DFT results

According to HSE06, a neutral Pd vacancy (site 3 of 3) in Mg6Pd5Sn (C2/m) (24-atom cell) has a density of states within about 0.4 eV of the Fermi level of 0.293 states/eV per atom.
According to WC, a neutral Au vacancy in ScNi2Au (P4/mmm) (32-atom cell) (remark: doubtful) has a density of states within about 0.4 eV of the Fermi level of 0.191 states/eV per atom.
At the rev-vdW-DF2 level, neutral interstitial C in Ge12 La1 Pt4 (Im-3) (34-atom cell) shows a density of states within about 0.4 eV of the Fermi level of 0.374 states/eV per atom.
At the HSE06 level, Mn replacing Nb in cubic perovskite BaNbO3 (Pm-3m) (25% Mn) shows a density of states within about 0.4 eV of the Fermi level of 0.158 states/eV per atom, a spin polarisation near the Fermi level of -82.73 %, a net spin moment of the cell of 4 μB and a largest spin moment on one atom of 4.387 μB.
At the PBEsol level, Mo replacing Zr (site 1 of 3) in Hf1 N6 Zr5 (P-6m2) (1 in 20) shows a density of states within about 0.4 eV of the Fermi level of 0.272 states/eV per atom.
At the r²SCAN+SOC level, P replacing B in B1 Ni3 Zn2 (C2/m) (1 in 6) shows a density of states within about 0.4 eV of the Fermi level of 0.402 states/eV per atom.
At the PBEsol level, a neutral Au vacancy (site 3 of 7) in Au12 Bi1 In3 (Amm2) (32-atom cell) shows a density of states within about 0.4 eV of the Fermi level of 0.287 states/eV per atom.
According to SCAN+rVV10, Hf5CdSi4 (P4/m) (middle pair) has a density of states within about 0.4 eV of the Fermi level of 0.390 states/eV per atom.
At the PBEsol level, Cr substituting for Mn in VMnFeCo (F-43m) (1 in 8) (remark: doubtful) shows a density of states within about 0.4 eV of the Fermi level of 0.766 states/eV per atom, a spin polarisation near the Fermi level of -4.02 %, a net spin moment of the cell of 38.49 μB and a largest spin moment on one atom of 2.201 μB.
At the r2SCAN level, Pt replacing Si in Hf3 Si2 (P4/mbm) (1 in 12) shows a density of states within about 0.4 eV of the Fermi level of 0.651 states/eV per atom.
According to PBEsol, Al2 Co9 V1 (P4/mmm) has a density of states within about 0.4 eV of the Fermi level of 1.423 states/eV per atom and a largest spin moment on one atom of 1.283 μB.
At the MS-PBEl level, a neutral Sr-on-Rh antisite (site 3 of 3) in Rh4 Sb3 Sr2 Y1 (P-4m2) (30-atom cell) (remark: doubtful: the average over energy may be far from the value at the Fermi level itself, and can even change the other way) shows a density of states within about 0.4 eV of the Fermi level of 0.564 states/eV per atom.
At the MS-B86bl level, Ge replacing As in As2 Ba1 Cu6 (P4/mmm) (25% Ge) shows a density of states within about 0.4 eV of the Fermi level of 0.336 states/eV per atom.
According to r²SCAN+SOC, Mo1 S3 Se1 Ta1 (R3m) has a density of states within about 0.4 eV of the Fermi level of 0.344 states/eV per atom.
According to HSE06, MgCu9In2 (C2/m) has a density of states within about 0.4 eV of the Fermi level of 0.299 states/eV per atom.
According to PBEsol, Pb substituting for Ag in Ag3Te (Pm-3m) (1 in 24) has a density of states within about 0.4 eV of the Fermi level of 0.228 states/eV per atom.
At the PBEsol level, Se replacing Te in Ba1 La1 Te2 (R-3m) (1 in 14) (remark: doubtful) shows a density of states within about 0.4 eV of the Fermi level of 0.474 states/eV per atom.
At the PBEsol level, Ge replacing Si (site 1 of 2) in Ag1 Ca1 La1 Si3 (Fmmm) (1 in 12) shows a density of states within about 0.4 eV of the Fermi level of 0.361 states/eV per atom.
According to r²SCAN+SOC, neutral interstitial Hf in Al2 Hf1 Pd8 (Immm) (33-atom cell) has a density of states within about 0.4 eV of the Fermi level of 0.289 states/eV per atom.
At the PBEsol level, Zn replacing Cu in Ca4 Cu1 (Cc) (1 in 6) shows a density of states within about 0.4 eV of the Fermi level of 0.969 states/eV per atom.
According to r²SCAN+rVV10, Sb replacing Te (site 2 of 2) in Pt2 S2 Se1 Te1 (P3m1) (1 in 6) has a density of states within about 0.4 eV of the Fermi level of 0.186 states/eV per atom.
At the r2SCAN level, Cu replacing Zn in Al2 Hf1 Zn1 (P4/mmm) (1 in 8) shows a density of states within about 0.4 eV of the Fermi level of 0.246 states/eV per atom.
At the PBEsol level, a neutral Ge vacancy in Cu5 Ge1 (R32) (24-atom cell) shows a density of states within about 0.4 eV of the Fermi level of 0.306 states/eV per atom.
At the LDA level, Ag1 Sb1 Sn1 (P3m1) shows a density of states within about 0.4 eV of the Fermi level of 0.457 states/eV per atom.
According to HSE06, Sb replacing Mg in güggenite (MgCu2O3) (1 in 8) (remark: doubtful: the cells may differ in a second way, such as a distortion that only some of them made, so their differences needn't come from the stated change) has a density of states within about 0.4 eV of the Fermi level of 0.261 states/eV per atom.
At the r2SCAN level, Cd replacing Ti (10-fold site) in Cu4 Ti3 (I4/mmm) (1 in 15) shows a density of states within about 0.4 eV of the Fermi level of 0.496 states/eV per atom, a spin polarisation near the Fermi level of 1.17 %, a net spin moment of the cell of 0.931 μB and a largest spin moment on one atom of 0.199 μB.
At the GAM level, a neutral Mo vacancy (site 2 of 2) in C5 Mo2 Si2 Ti1 (R3m) (40-atom cell) shows a density of states within about 0.4 eV of the Fermi level of 0.340 states/eV per atom.
According to HSEsol, Mg replacing Sn in Bi1 La6 Sn1 (P4/mmm) (1 in 4) has a density of states within about 0.4 eV of the Fermi level of 1.027 states/eV per atom.
According to HISS, Se replacing B in B1 W1 (C2/c) (1 in 14) has a density of states within about 0.4 eV of the Fermi level of 0.274 states/eV per atom.
At the rVV10 level, Co substituting for Ge (site 1 of 2) in Ge3Te4 (R-3m) (1 in 12) shows a density of states within about 0.4 eV of the Fermi level of 0.522 states/eV per atom.
According to LDA, Hf1 Ir2 Sc1 (Immm) has a density of states within about 0.4 eV of the Fermi level of 0.569 states/eV per atom.
At the r²SCAN+rVV10 level, Co1 Ga5 La1 Ni1 (Imm2) shows a density of states within about 0.4 eV of the Fermi level of 0.393 states/eV per atom and an energy of mixing from LaCo2Ga5 and LaNi2Ga5 in the Immm structure of -4.603 meV/atom.